Simulation summary

Calculations on interstitial O in amorphous InGaZnO4 (cooled at 270 K/ps) with HSE06 (relaxed in HSE06) (remark: a learned potential made the glass; not checked against measurements; it may sooner change its charge at some sites; a lower hop is often missed) yield a standard deviation over sites of the lowest single-hop barrier (charge -2, the spare oxide ion moves on) of 0.30 eV.